First-principles data

G₀W₀@r²SCAN + r²SCAN relaxation energies predicts that N substituting for F (N_F) in rhombohedral yttrium oxyfluoride (R-3m, rhombohedral) (remark: an unsure finite-size correction; the carriers may be the host's own; a charge may not be stable; the host's gap may be too narrow; not converged with the cell's size; not checked against measurements) has a (4+/3+) defect level above the top of the valence band of 1.26 eV.
rev-vdW-DF2 with HSE06 band edges gives Se substituting for N (Se_N) in hexagonal boron nitride (using elemental reference phases for the atomic chemical potentials) (remark: not converged with the cell's size; not checked against measurements) a formation energy ΔEf with the Fermi level at the center of the bandgap of 6.36 eV and a preferred defect charge q with the electron chemical potential at mid-gap of 1 e.